Computed values

bare (110)-oriented molybdenum surface, ordered monolayer of the thiol C11H22S (R-SH → RS* + ½ H2, R = undec-10-enyl), 1-molecule cell, 3.58 molecules/nm²; rev-vdW-DF2 (remark: this kind of calculation missed its lab check; such tilts were far too large); cant angle of the chains from the surface normal 50 deg